First-principles data

Compound; Space group; System; Theory; Remark; Result
ZrO₂, tetragonal, S.G. P42/nmc, cation sites 12.5% Y and 12.5% Ta; -; zero pressure, one Zr₂₄Y₄Ta₄O₆₄ SQS; DFT (PBEsol); the same calculation in r2SCAN+rVV10 missed its lab check; ΔE relative to the polar Pca2_1 phase -7.9 meV per formula unit
amorphous-phase InGaZnO₄; -; "In atom (neighbours O at 2.08, 2.10, 2.16, 2.20 and 2.25 Å; nearest metal Ga at 2.92 Å; 5.0 Å from the defect) at an O vacancy (charge +1; the missing O was bonded to 3 In; nearest metals In at 1.9 Å, In at 2.0 Å, In at 2.2 Å, Zn at 3.1 Å and In at 3.2 Å)"; r2SCAN meta-GGA; "a learned potential made the glass; it may ionize in a larger cell; this form is never the stable one in HSE06"; "s-like net spin within the atom's PAW radius 0.005 electrons; on-site p spin magnetisation within the PAW radius 0.002 electrons; d-projected spin population within the atomic PAW sphere 0.000 electrons"
silylated SiO₂ (α-cristobalite, (101) face) with 2.4 –OSi(CH₃)₃ and 2.4 residual OH per nm²; -; "N atom (in F2N; bonded to 2 F, and to C of the surface) of reacted NF3 (split into CH3F2N (with CH3 from the slab, with no bond to the surface) and F (on Si)), adsorption density 0.61 nm⁻²"; r2SCAN ΔSCF on r2SCAN+rVV10 geometries; "not checked against measurements; one of several forms of this termination; other products may be lower; less sure, as electrons probably drifted into a level that the hole pulls down"; "ΔEB(N 1s) relative to N bound to 3 F in NF₃(g) -5.39 eV; final-state contribution to the N 1s core-level shift relative to N bonded to 3 F in gas-phase NF₃ -1.57 eV"
the gas-phase ion-pair formation e⁻ + CF3CH=CHF → CF3⁻ + CHF=CH⁺ (rearranged) + e⁻; -; parent molecule: (E)-1,3,3,3-tetrafluoropropene; PBE0-D3(BJ)//ωB97X-D3(BJ); not checked against measurements; thermochemical threshold Eth(0 K) 11.80 eV
regular Si-Si bonding site near the interface of Si(001) with Si₄O₅N₂; -; 0.1 Å into the amorphous Si4O5N2 from interface 2, total charge +1, reaction: Si-H-Si → Si-Si + H on a nearby anion; r2SCAN meta-GGA; "one path at one site in one model; an end point may not be fully relaxed; the path dips below its start; the products have a lower arrangement; not checked against measurements"; ΔE_rxn 0.13 eV
Pca2₁ HfO₂ with 12.5% B on cation sites, compensated by vacancies on 3.12% of O sites; -; stress-free, single Hf₂₈B₄O₆₂ special quasirandom structure, lowest-barrier path found without constraints for polarization reversal in 32 formula units; HSE06 on r2SCAN+rVV10 geometries; "not checked against measurements; the saddle is unconfirmed"; polarization switching barrier 49.6 meV per formula unit
sinoite (disilicon dinitride oxide); -; O_N–Va_Si center, charge -3, atom: N with 2 Si at 1.61 to 1.62 Å, 1.9 Å from the defect; r2SCAN meta-GGA; -; "ground-state partial charge on nitrogen from Bader analysis -2.22 e; Δq_Bader(N) relative to the pristine bulk 0.09 e"
an O vacancy near the interface of amorphous HfO2 on amorphous In2O3; -; 0.5 Å into the amorphous In2O3 from interface 2, total charge +1, reaction: H in the O vacancy → the vacancy + H on a nearby anion; r2SCAN meta-GGA; "one path at one site in one model; the products have a lower arrangement; only H's modes are counted; not checked against measurements"; "ZPE correction to the forward barrier (H) -0.057 eV; zero-point energy of the transition state minus that of the reactant state, with deuterium -0.040 eV; ΔZPE of the reverse barrier with hydrogen -0.180 eV; ΔZPE of the reverse barrier with deuterium -0.128 eV; reaction-energy shift from zero-point motion for ¹H 0.123 eV; difference in zero-point energy between products and reactants, with deuterium 0.087 eV"
tin-doped Hf₀.₅Zr₀.₅O₂, orthorhombic, space group Pbcn (No. 60), 37.5% cation-site doping; -; zero pressure, one Sn₁₂Hf₁₀Zr₁₀O₆₄ SQS; DFT (PBEsol); "not checked against measurements; the monoclinic phase is strongly distorted"; ΔE relative to the monoclinic phase 8.5 meV per formula unit
amorphous In-Ga-Zn-O (In:Ga:Zn = 1:3:6); -; "H atom (of a hydroxyl; nearest O at 0.970 and 2.25 Å; its O has Zn at 1.98 Å (which has 4 O), In at 2.13 Å (5 O)) at an O vacancy holding two H (charge +2; as one H on metal and a hydroxyl; the missing O was bonded to 1 Ga and 3 Zn; nearest metals Ga at 1.8 Å, Zn at 2.1 Å, Zn at 2.3 Å, Zn at 2.8 Å and Zn at 3.3 Å)"; LAK on r2SCAN geometries; "such values missed their lab check, which had only other elements; a learned potential made the glass; the structure isn't a minimum in HSE06"; "nuclear quadrupole coupling constant C_Q of ²H 0.286 MHz; electric-field-gradient (EFG) asymmetry η 0.09"
CuNiSb₂; #164; cell and coordinates from the r²SCAN meta-GGA; r2SCAN+SOC + Boltzmann transport with a constant mean free path; not checked against measurements; "transverse orbital magnetoresistance Δρ/ρ at Bλ = 100 T nm (averaged over three axes) 1.1 %; transverse orbital magnetoresistance Δρ/ρ at Bλ = 1000 T nm (averaged over three axes) 33 %; longitudinal Lorentz-force magnetoresistance Δρ/ρ0 (three-axis mean, B × mean free path = 100 T nm) 0.67 %; longitudinal Lorentz-force magnetoresistance Δρ/ρ0 (three-axis mean, B × mean free path = 1000 T nm) 20 %"
interstitial O in amorphous In-Ga-Zn oxide (In:Ga:Zn = 5:1:6); -; at a site where it rests at charge 0 as a peroxide ion, with O bonded to Zn at 1.97 Å, Zn at 1.99 Å, and O bonded to In at 2.15 Å, In at 2.24 Å; HSE06 hybrid DFT; "a learned potential made the glass; not checked against measurements, and a related check on crystals missed; a single hole may be bound too weakly; one site in one model"; "(0/-) acceptor level below the conduction band -0.03 eV; (-/2-) double acceptor level below the conduction band 0.88 eV; (0/-) acceptor level above the valence band 2.25 eV; (-/2-) double acceptor level above the valence band 1.34 eV"